Formula; Symmetry; Case; Method; Remark; Result
LiCuZnHfS4; P222; +2% uniaxial strain along [010]; hybrid DFT (HSE06); -; calculated band-gap energy 2.5 eV
CaMn2NP; Cmcm; -; WC; doubtful: it includes the strain energy of another functional's geometry; heat of formation -0.9 eV/atom